{"formula": "O vacancy with added H and F near the a-SiO2/a-InGaZnO4 interface (model 2)", "case": "3.2 Å from interface 1 on the amorphous InGaZnO4 side", "xc": "HSE06", "remark": "one site in one model; shallow levels aren't counted", "most stable charge state over the full E_F range of the a-InGaZnO4 bandgap [e]": 2}
{"formula": "H interstitial near the amorphous Al2O3/amorphous InGaZnO4 interface", "case": "0.4 Å from interface 2 in a-InGaZnO4, bonded to 1 O for q = +1 and to 1 In for q = -1", "xc": "r²SCAN", "remark": "one site in one model; shallow levels aren't counted", "most stable charge state over the full E_F range of the a-InGaZnO4 bandgap [e]": 1}
{"formula": "an O vacancy near the interface of amorphous HfO2 on amorphous InGaZnO4", "case": "2.7 Å into the amorphous InGaZnO4 from interface 1, at a site bonded to 1 Ga + 1 In + 1 Zn", "xc": "r²SCAN", "remark": "one site in one model; shallow levels aren't counted; a lower structure may be missing", "most stable charge state over the full E_F range of the a-InGaZnO4 bandgap [e]": 2}